r²SCAN + spin-orbit coupling predicts that Ag2Se2Sr (R-3m) has a VB spin splitting of 0.00 meV, a coefficient α of the SOC-induced valence-band spin splitting of 0.00 eV Å, a conduction-band spin splitting Δ_c of 0.00 meV and a conduction-band spin-splitting coefficient α of 0.00 eV Å. r2SCAN meta-GGA predicts that Ca2CuRh2Si3 (Amm2) has a mean imaginary part of the interband dielectric function from 800 to 2500 nm of 30.